{"formula": "PtSnS2Te2", "sg": "P3m1", "xc": "rVV10", "average DOS within approximately ±0.2 eV of the Fermi level [states/eV per atom]": 0.417}
{"formula": "NiCaSi2", "sg": "R-3m", "xc": "optB86b-vdW", "volume [Å3/atom]": 17.3}
{"formula": "AgYSe2", "sg": "P-3m1", "xc": "LDA", "electron effective mass m* [m_e]": 0.39}
{"formula": "BaMgAsBr", "sg": "P4/nmm", "xc": "r2SCAN", "remark": "without LO-TO splitting", "highest optical phonon frequency at Γ [cm-1]": 270}